{"formula": "CuGaW2O8", "sg": "C2/c", "case": "+1% biaxial strain in the (100) plane", "xc": "PBE0", "computed band gap [eV]": 2.5}
{"formula": "NaNO3", "sg": "R32", "xc": "DFT-HSE06", "computed band gap [eV]": 4.9}
{"formula": "Ca2NiWO6", "sg": "Fm-3m", "xc": "DFT-PBE", "computed band gap [eV]": 1.4}
{"formula": "ordered Hf0.5Zr0.5O2", "sg": "P-4m2", "case": "+1.5% biaxial strain in the (001) plane, other dimensions held", "xc": "HSE06@PBE", "computed band gap [eV]": 6.1}